Simulation summary

Y3VO5(OH)3 (space group P21/m)
functional: r²SCAN+U
electrons per atom (filled shells, H 1s): 0.3
band centre from the valence band top (filled shells, H 1s): -7.31 eV